Calculated properties

Compound; Symmetry; Method; Enthalpy of formation [eV atom⁻¹]
SrAlHO2; Ima2; r2SCANh; -2.49
oxide argyrodite Li6O(PO4)Br; -; r2SCAN meta-GGA; -2.32
Na3Ge3AsP2; No. 156; r2SCAN meta-GGA; -0.34
Ni2MnFeO6; No. 146; r2SCAN+U; -1.44